Simulation summary

* wurtzite gallium mononitride, complex of beryllium substituting for gallium and iron substituting for gallium, charge 0, spin 3, about C1 symmetry, nucleus: Ga with 4 N at 1.95 Å, 3.17 Å from the atom with the most spin: r2SCAN on HSE06 geometries (remark: a state with opposed spins is lower; not HSE06's ground state; the isotropic part lacks core polarization; in a test radical the isotropic part was over 25% off the all-electron value) isotropic ⁶⁹Ga hyperfine coupling a 6.19 MHz, axial ⁶⁹Ga hyperfine coupling b (A∥ = a + 2b) 0.89 MHz